First-principles data

Formula	Symmetry	System	Method	Remark	Result
Ba3Pt4Sn4	I-43m	-	DFT (LDA)	-	density of electronic states g(E) within roughly 0.4 eV on either side of the Fermi level 0.604 states/eV per atom
orthorhombic Pt5Zn6	Immm, #71	neutral Pt-on-Zn antisite (PtZn) (12-fold site), 33-atom cell	DFT-PBEsol	-	density of electronic states g(E) within roughly 0.4 eV on either side of the Fermi level 0.295 states/eV per atom
tetragonal NiGa4Al	I4/mcm, #140	-	DFT-HSE06	doubtful	density of electronic states g(E) within roughly 0.4 eV on either side of the Fermi level 0.164 states/eV per atom
monoclinic Sc2Pd5Au5	C2/m, #12	Au-site Cd (CdAu) (next to 4 Au, 6 Pd and 2 Sc), 1 in 15	DFT-r2SCAN	-	density of electronic states g(E) within roughly 0.4 eV on either side of the Fermi level 0.306 states/eV per atom
Fe6Co2PtNi	P4mm	-	DFT-PBEsol	-	density of electronic states g(E) within roughly 0.4 eV on either side of the Fermi level 0.903 states/eV per atom; spin polarization near E_F -42.95 %; maximum local spin moment 2.889 μB
monoclinic TaSnSe4	C2/m, #12	-	HISS	-	density of electronic states g(E) within roughly 0.4 eV on either side of the Fermi level 0.266 states/eV per atom
MoWP2O8F2	P-1	-	DFT-r2SCAN	-	density of electronic states g(E) within roughly 0.4 eV on either side of the Fermi level 0.210 states/eV per atom; spin polarization near E_F -28.51 %; maximum local spin moment 2.118 μB
monoclinic Hf3ZrN2	C2/m, #12	-	DFT-HSE06	-	density of electronic states g(E) within roughly 0.4 eV on either side of the Fermi level 0.498 states/eV per atom
Ba3ScTi2O9	P-3m1	-	PBEsol+U	-	density of electronic states g(E) within roughly 0.4 eV on either side of the Fermi level 0.546 states/eV per atom; maximum local spin moment 0.087 μB
HfWSi2C4	P3m1	Al substituting for Si (site 1 of 2), 1 in 8	DFT-HSE06	-	density of electronic states g(E) within roughly 0.4 eV on either side of the Fermi level 0.256 states/eV per atom
hexagonal Ti2Nb3CN4	P-6m2, #187	-	DFT-HSE06	-	density of electronic states g(E) within roughly 0.4 eV on either side of the Fermi level 0.292 states/eV per atom
orthorhombic HfTa2WSi2	Fmm2, #42	neutral Si-on-Ta antisite (SiTa), 36-atom cell	DFT-r2SCAN	-	density of electronic states g(E) within roughly 0.4 eV on either side of the Fermi level 0.545 states/eV per atom
PdSe2	Pa-3	Li substituting for Pd, 1 in 8	r2SCAN+rVV10	-	density of electronic states g(E) within roughly 0.4 eV on either side of the Fermi level 0.525 states/eV per atom
trigonal Mg6Pd2Cu	P-3m1, #164	Cu-site Au (AuCu), 1 in 4	DFT (LDA)	-	density of electronic states g(E) within roughly 0.4 eV on either side of the Fermi level 0.325 states/eV per atom
trigonal In5GaN5Sb	P3m1, #156	neutral vacant N site (VN) (site 2 of 5), 36-atom cell	DFT-PBEsol	-	density of electronic states g(E) within roughly 0.4 eV on either side of the Fermi level 0.182 states/eV per atom
tetragonal Zr4FeGa	P4/mcc, #124	neutral vacant Zr site (VZr), 24-atom cell	DFT-r2SCAN	-	density of electronic states g(E) within roughly 0.4 eV on either side of the Fermi level 1.077 states/eV per atom
cubic HfMn4Al	F-43m, #216	Mn-site Fe (FeMn), 1 in 16	TM	doubtful	density of electronic states g(E) within roughly 0.4 eV on either side of the Fermi level 0.971 states/eV per atom; spin polarization near E_F -1.38 %; total magnetic moment per cell 5.348 μB; maximum local spin moment 2.007 μB
L12 Pt3Ag	-	-	OFR2	-	density of electronic states g(E) within roughly 0.4 eV on either side of the Fermi level 0.883 states/eV per atom
Sn4Si4CGe7	Pm	neutral Sn vacancy (site 2 of 4), 32-atom cell	rMS-RPBEl	-	density of electronic states g(E) within roughly 0.4 eV on either side of the Fermi level 0.214 states/eV per atom
orthorhombic Mg5InGa2	C222, #21	-	r2SCAN+D3(BJ)	-	density of electronic states g(E) within roughly 0.4 eV on either side of the Fermi level 0.373 states/eV per atom
TaMoN	P4/nmm	Fe substituting for Mo, 1 in 8	HLE17	-	density of electronic states g(E) within roughly 0.4 eV on either side of the Fermi level 0.386 states/eV per atom; spin polarization near E_F 9.59 %; total magnetic moment per cell 2.217 μB; maximum local spin moment 2.512 μB
cubic Hf6In2N	Fm-3m, #225	-	r2SCAN+D3(BJ)	-	density of electronic states g(E) within roughly 0.4 eV on either side of the Fermi level 0.755 states/eV per atom
orthorhombic Sr2Cu3O5	Immm, #71	-	DFT-PBEsol	-	density of electronic states g(E) within roughly 0.4 eV on either side of the Fermi level 0.488 states/eV per atom
Ta4AlC3	P63/mmc	Cl substituting for C (site 1 of 2), 16.7% Cl	DFT-r2SCAN	-	density of electronic states g(E) within roughly 0.4 eV on either side of the Fermi level 0.353 states/eV per atom
tetragonal ScHfAs	P4/nmm, #129	-	EV93	-	density of electronic states g(E) within roughly 0.4 eV on either side of the Fermi level 0.750 states/eV per atom
HfAgZn14	Amm2	-	mTASK	-	density of electronic states g(E) within roughly 0.4 eV on either side of the Fermi level 0.255 states/eV per atom
orthorhombic SrCu2O3	Cmmm, #65	Cu-site Sc (ScCu), 1 in 12	r2SCAN+rVV10	-	density of electronic states g(E) within roughly 0.4 eV on either side of the Fermi level 0.301 states/eV per atom
tetragonal TaW7	P-4m2, #115	neutral H interstitial (H_i), 32-atom cell	DFT-r2SCAN	-	density of electronic states g(E) within roughly 0.4 eV on either side of the Fermi level 0.430 states/eV per atom
hexagonal Ni5Ge3	P6_3/mcm, #193	Ge-site Si (SiGe), 1 in 12	DFT-r2SCAN	-	density of electronic states g(E) within roughly 0.4 eV on either side of the Fermi level 0.386 states/eV per atom
Hf3NbMo2N6	R3	-	DFT-r2SCAN	-	density of electronic states g(E) within roughly 0.4 eV on either side of the Fermi level 0.271 states/eV per atom
orthorhombic TiRuNiPt	Pmmm, #47	-	DFT-PBEsol	-	density of electronic states g(E) within roughly 0.4 eV on either side of the Fermi level 0.903 states/eV per atom
trigonal SnPtS2Te2	P3m1, #156	S-site Cl (ClS) (site 1 of 2), 1 in 8	DFT (LDA)	-	density of electronic states g(E) within roughly 0.4 eV on either side of the Fermi level 0.397 states/eV per atom